Computed values

| Compound | Space group | Case | Method | Energy relative to the unstrained structure [meV/atom] | Half-trace of the in-plane stress tensor (compression negative) [GPa] |
|---|---|---|---|---|---|
| B₅N₂P₃ | Imm2 | +2% isotropic strain within the (010) plane | PET-OMAD-S (machine-learned potential) | 11.98 | 9.967 |
| SiGe | P3m1 | +3% biaxial strain in the (0001) plane | PBEsol | 22.13 | 5.147 |